DFT results

## monoclinic AlWMo4 in C2/m, monoclinic, (001) plane strained biaxially by -2%
r2SCAN results
lattice constant a: 9.695 angstrom
lattice parameter b: 3.083 angstrom
length of lattice vector c: 6.399 angstrom
mass density: 10.86 g/cm³
average nearest-neighbor distance: 2.663 angstrom
shortest Mo nearest-neighbour distance: 2.644 angstrom

## orthorhombic Zn2MgTe3 in Imm2, orthorhombic
PBEsol results
lattice constant a: 4.361 angstrom
lattice parameter b: 13.14 angstrom
length of lattice vector c: 6.219 angstrom
mass density: 5.011 g/cm³
average nearest-neighbor distance: 2.653 angstrom

## MgCd2HgTe4 in P3m1, P3m1 order with 20% unlike pairs
HSE06 results
lattice constant a: 4.623 angstrom
length of lattice vector c: 15.11 angstrom
mass density: 5.700 g/cm³
average nearest-neighbor distance: 2.826 angstrom

## tetragonal Bi3Cd4Cs in P4/mmm, tetragonal, uniaxially strained by +2.4% along [110]
r2SCAN results
lattice constant a: 4.876 angstrom
length of lattice vector c: 11.62 angstrom
mass density: 7.273 g/cm³
average nearest-neighbor distance: 3.120 angstrom
shortest Cd nearest-neighbour distance: 2.970 angstrom
longest Cd bond length in the first coordination shell: 3.833 angstrom

## trigonal RaSb2O6 in P-31m, trigonal, (0001) plane strained biaxially by +1.5%
HSE06 results
lattice constant a: 5.415 angstrom
length of lattice vector c: 5.904 angstrom
mass density: 6.265 g/cm³
average nearest-neighbor distance: 2.096 angstrom
shortest Sb nearest-neighbour distance: 2.007 angstrom
longest Sb bond length in the first coordination shell: 2.007 angstrom

## CuAl2-type In2Ag
r2SCAN results
lattice constant a: 6.895 angstrom
length of lattice vector c: 5.657 angstrom
mass density: 8.336 g/cm³
average nearest-neighbor distance: 2.921 angstrom
measured: a = 6.883, c = 5.615 Å (CuAl2 type)

## Ni3Sn-type InNi3, (0001) plane strained biaxially by +4.5%
PBEsol results
lattice constant a: 5.503 angstrom
length of lattice vector c: 4.024 angstrom
mass density: 9.155 g/cm³
average nearest-neighbor distance: 2.524 angstrom
shortest Ni nearest-neighbour distance: 2.482 angstrom
longest Ni bond length in the first coordination shell: 2.985 angstrom
measured: unstrained InNi3 (DO19, P63/mmc): a = 5.33, c = 4.25 Å

## trigonal Ga2CuNi3Hf2 in P3m1, trigonal, uniaxially strained by +1.5% along [0001]
r2SCAN results
lattice constant a: 4.056 angstrom
length of lattice vector c: 8.076 angstrom
mass density: 10.62 g/cm³
average nearest-neighbor distance: 2.491 angstrom
shortest Ni nearest-neighbour distance: 2.402 angstrom
longest Ni bond length in the first coordination shell: 2.756 angstrom

## monoclinic V2Ti2Si2C in Cm, monoclinic, pressure: 3 GPa
r2SCAN results
lattice constant a: 9.953 angstrom
lattice parameter b: 2.971 angstrom
length of lattice vector c: 7.212 angstrom
mass density: 4.842 g/cm³
average nearest-neighbor distance: 2.157 angstrom
shortest Si nearest-neighbour distance: 2.436 angstrom

## Cr3Si-type Nb3Si, (111) plane strained biaxially by -2.4%
r2SCAN results
lattice constant a: 5.057 angstrom
mass density: 7.893 g/cm³
average nearest-neighbor distance: 2.598 angstrom
shortest Nb nearest-neighbour distance: 2.529 angstrom
longest Nb bond length in the first coordination shell: 3.194 angstrom
ε_⊥ (normal to the (111) plane): 2.454 %
measured: unstrained Nb3Si (A15, Pm-3n): a = 5.12 Å (metastable, made by explosive compression); unstrained Nb3Si (Ti3P type, P42/n): density 7.53 g/cm³

## fcc nickel
PBEsol results
lattice constant a: 3.463 angstrom
mass density: 9.387 g/cm³
average nearest-neighbor distance: 2.449 angstrom
smallest separation between any nickel atom and another atom: 2.449 angstrom
measured: a = 3.51 Å (fcc), density 8.9 g/cm³ (fibre)

## monoclinic MgSrO4 in C2, monoclinic, (100) plane strained biaxially by +0.5%
HSE06 results
lattice constant a: 6.473 angstrom
lattice parameter b: 3.837 angstrom
length of lattice vector c: 6.678 angstrom
mass density: 3.940 g/cm³
average nearest-neighbor distance: 1.749 angstrom
shortest O nearest-neighbour distance: 1.476 angstrom

## CuInTe2 in Pmn21, -1.5% biaxial strain in the (001) plane
r2SCAN results
lattice constant a: 4.359 angstrom
lattice parameter b: 8.738 angstrom
length of lattice vector c: 6.321 angstrom
mass density: 5.980 g/cm³
average nearest-neighbor distance: 2.622 angstrom
shortest Cu nearest-neighbour distance: 2.564 angstrom
measured: unstrained CuInTe2 (chalcopyrite, I-42d): density 6.1 g/cm³

## rhombohedral RuSr3S6 in R-3c, rhombohedral
r2SCAN results
lattice constant a: 11.62 angstrom
length of lattice vector c: 11.58 angstrom
mass density: 4.094 g/cm³
average nearest-neighbor distance: 2.550 angstrom

## tetragonal GaFeY in P4/nmm, tetragonal, (110) plane strained biaxially by +2%
r2SCAN results
lattice constant a: 4.274 angstrom
length of lattice vector c: 6.375 angstrom
mass density: 6.118 g/cm³
average nearest-neighbor distance: 2.573 angstrom
shortest Ga nearest-neighbour distance: 2.442 angstrom
longest Ga bond length in the first coordination shell: 2.442 angstrom

## tetragonal Pt6MnCr in P4/mmm, tetragonal, (110) plane strained biaxially by +1%
r2SCAN results
lattice constant a: 3.912 angstrom
length of lattice vector c: 7.878 angstrom
mass density: 17.60 g/cm³
average nearest-neighbor distance: 2.740 angstrom
shortest Pt nearest-neighbour distance: 2.740 angstrom
longest Pt bond length in the first coordination shell: 2.792 angstrom